Simulation summary

Calculations on the ligand transfer F* + TiCl4 → Cl* + TiFCl3, which hands Cl to a top Ga atom (originally bonded to 3 F and 2 O; already with 1 Cl in place of as many F) on fluorine-passivated β-Ga₂O₃(010) with 11.6 fluorine atoms per nm² (1.37 nm² surface cell) with HSE06-D3(BJ)//r2SCAN+rVV10 (remark: r2SCAN+rVV10 missed its lab check on barriers; a higher saddle may lie on the way; a lower path may exist; the ligand ends on another atom; the surface is metastable, as it has a lower form) yield an effective activation energy E_a,eff (largest uphill climb from any state to a later one, desorption included) of 0.77 eV.